Computed values

We ran HSE06 hybrid DFT on rhombohedral magnesium tin phosphide (MgSnP) (R3̄m, rhombohedral) (remark: doubtful: it includes the strain energy of another functional's geometry) and found that its E_f is -0.36 eV per atom.
When monoclinic intermetallic NiCu₅ (C2/m, monoclinic) is calculated with DFT (PBEsol), the E_f is 0.00 eV per atom.
We ran DFT (PBEsol) on ScZr4In5 (P4/mmm) and found that its E_f is -0.42 eV per atom.
We ran r²SCAN+rVV10 on Ru2Co3 (C2/m) (remark: doubtful: it includes the strain energy of another functional's geometry) and found that its E_f is 0.20 eV per atom.
When In5Ga3P4As4 (Cm) is calculated with MACE-MPA-0+D3(BJ) (machine-learned potential), the E_f is -0.23 eV per atom.
We ran DFT (PBEsol) on monoclinic SrCa₅SSe₃Te₂ (Cm, monoclinic) and found that its E_f is -1.91 eV per atom.
We ran r2SCAN meta-GGA on a sheet of Re2SSeTe2 (P-1) (1 layer) (remark: doubtful: it includes the strain energy of another functional's geometry) and found that its E_f is -0.35 eV per atom.
When rhombohedral zirconium zinc nitride (Zr₂ZnN) (R3̄m, rhombohedral) is calculated with PET-OMat-S (machine-learned potential), the E_f is -1.03 eV per atom.
We ran DFT (PBEsol) on rhombohedral ZnCdGe₂O₆ (R3, rhombohedral) and found that its E_f is -1.52 eV per atom.
We ran HSE06 hybrid DFT on monoclinic dibarium trisilicate (P2₁/c, monoclinic) and found that its E_f is -3.08 eV per atom. Experiment gives it a formation enthalpy of -1000.2 kcal/mol, or -3.3364 eV/atom (298 K).
We ran rev-vdW-DF2 on triclinic CaMgP₂Te₅Se (P1, triclinic) and found that its E_f is -0.47 eV per atom.
We ran vdW-DF3-opt1 on orthorhombic intermetallic Rh₂Pt (Pnma, orthorhombic) (remark: doubtful: it includes the strain energy of another functional's geometry) and found that its E_f is -0.02 eV per atom.